1. monoclinic Ga₂O₃, six-coordinate (octahedral) Ga site: DFT-HSE06 Ga–O distance to the 2 nearest O neighbors 1.94 Å, harmonic gallium–oxygen stretch constant for the 2 closest oxygen atoms 5.8 eV/Å², distance between Ga and its 3rd closest O neighbor 1.94 Å, Ga–O stretching force constant for the 3rd nearest O atom 5.4 eV/Å², 4th shortest Ga–O interatomic distance 2.01 Å, Ga–O stretching force constant for the 4th nearest O atom 3.1 eV/Å²